Computed values

When trirutile Ta₂VO₆ is calculated with Meep, on r2SCAN with the gap of HSE06, the WGP extinction ratio at λ = 248 nm is 2.4 dB and the TM transmittance of the wire grid at 248 nm is 92 %.

When BiMoAsO₆ (C2) is calculated with Meep, on r2SCAN with the gap of HSE06, the WGP extinction ratio at λ = 248 nm is 12.3 dB and the TM transmittance of the wire grid at 248 nm is 65 %.